Computed values

| Crystal | Theory | Remark | E_segr vs the same defect in bulk WSi2 (<0 = bound) [eV] |
|---|---|---|---|
| diffusion of the pair of substitutional Cl and a vacancy on Si sites along the (114)[1-10] symmetric tilt grain boundary in C11b WSi2 | RPBE | not checked against measurements | -2.71 |